DFT results

Crystal; System; Functional; Result
the reaction MoO(CH2CHCH2)* → Mo(CH2CHCH2)* + O* on Mo(110); -; harmonic transition-state theory on RPBE//rev-vdW-DF2; "decadic logarithm of the forward rate coefficient in s⁻¹ at 200 °C 4.8; decadic logarithm of the forward rate coefficient in s⁻¹ at 300 °C 6.3; decadic logarithm of the forward rate coefficient in s⁻¹ at 400 °C 7.4; log10(k_rev/s⁻¹) at 300 °C, per site at unit coverages 7.7"
tBuOH adsorbed on bare anatase TiO2(101); coverage 0.86 per nm², intact; r²SCAN+rVV10; "shortest O_ads–Ti_surf bond distance 2.20 Å; shortest O-H···O hydrogen bond length, from the adsorbate's H to the acceptor 2.25 Å; largest C-O bond length change upon adsorption 0.033 Å; largest O-H bond length change upon adsorption 0.010 Å"